According to r²SCAN+D4+SOC, ThNa2K2S4 in No. 12 (remark: doubtful) has a hole effective mass (harmonic mean over directions) of 1.388 m₀.
At the SG4 level, Ga2SrS2Se2 in No. 66 shows a hole effective mass (harmonic mean over directions) of 0.734 m₀.
At the r2SCAN level, InTl3Ba4Sb4 in No. 8 shows a hole effective mass (harmonic mean over directions) of 0.424 m₀, a Hill-averaged shear modulus GH of 16.98 GPa, an E_VRH of 42.73 GPa, a highest Γ-point phonon frequency of the simulation cell of 128.1 cm-1, an E_mix (ref. BaTlSb and BaInSb, both P63mc) of 2.078 meV per atom and a νH of 0.259.
According to r2SCAN, Bi2Si2O7 in C2/m has a hole effective mass (harmonic mean over directions) of 0.930 m₀.